barium orthogermanate [No. 14]
functional: r2SCAN
C44: 34.6 GPa
C55: 24.2 GPa
C66: 37.5 GPa
C15: -10.0 GPa
C25: -3.2 GPa
C35: -0.6 GPa

Hf2NiCu3In2 [P3m1]
functional: r2SCAN
C11: 227 GPa
C12: 112 GPa
C13: 83.7 GPa
C33: 236 GPa
C44: 62.6 GPa
C14: 10.7 GPa

Rb₂CaThSe₄ [No. 10]
functional: r2SCAN+rVV10
C46: 8.3 GPa

HfZr2S6 [C2/m]
functional: r2SCAN+rVV10
C44: 45.1 GPa
C55: 30.5 GPa
C66: 23.4 GPa
C15: 7.0 GPa
C25: 10.0 GPa
C35: 37.0 GPa

Ca2Ir4Ga3Sn [P-4m2]
functional: r2SCAN
C11: 166 GPa
C12: 85.8 GPa
C13: 118 GPa
C33: 179 GPa
C44: 27.9 GPa
C66: 42.6 GPa

Ca2VO3(AsO4) [Cm]
functional: r2SCAN
C44: 50.2 GPa
C55: 48.7 GPa
C66: 33.8 GPa
C15: -11.0 GPa
C25: 23.6 GPa
C35: 7.5 GPa

Ti₄IrZn [No. 123]
functional: r2SCAN
C11: 264 GPa
C12: 91.3 GPa
C13: 123 GPa
C33: 172 GPa
C44: 120 GPa
C66: 80.6 GPa

Sr₂Ga₂Sn₃ [No. 12]
functional: r2SCAN
C11: 73.7 GPa
C12: 38.8 GPa
C13: 19.1 GPa
C22: 71.6 GPa
C23: 36.9 GPa
C33: 71.0 GPa

strontium germanate [No. 15]
functional: r2SCAN
C44: 46.5 GPa
C55: 34.0 GPa
C66: 43.8 GPa
C15: 8.4 GPa
C25: -5.9 GPa
C35: 30.1 GPa

Ca₂Ir₂GaAl₃ [No. 8]
functional: r2SCAN
C44: 69.9 GPa
C55: 35.8 GPa
C66: 30.2 GPa
C15: -0.5 GPa
C25: 2.9 GPa
C35: 0.2 GPa

HfNb₃Mn₈ [No. 8]
functional: r2SCAN
C11: 232 GPa
C12: 17.6 GPa
C13: 53.8 GPa
C22: 249 GPa
C23: 27.6 GPa
C33: 250 GPa

CaCrO(AsO₄) [No. 15]
functional: r2SCAN+U
remark: elastically unstable
C46: 36.6 GPa